When W at the Ta position (site 1 of 3) in orthorhombic Ta5Al3 [Cmmm] (on 1 of 20 sublattice sites) is calculated with mBEEF, the density of states N(E) averaged over approximately EF ± 0.4 eV is 0.573 states/eV per atom.